Calculated properties

ZnNi4Ta [F-43m, no. 216]
functional: DFT-r2SCAN
near-Fermi-level density of states (DOS, window half-width ≈ 0.4 eV): 0.755 states/eV per atom

HgCdSe2 [I-42d]
functional: DFT-HSE06
reciprocal of the direction-averaged inverse hole effective mass: 0.145 mₑ

EuZnGe [P63/mmc]
functional: DFT-PBEsol
heat of formation: -0.63 eV/atom

Yb4Bi2O [I4/mmm]
functional: DFT-PBEsol
remark: 4f levels left out
calculated bandgap energy: 0.33 eV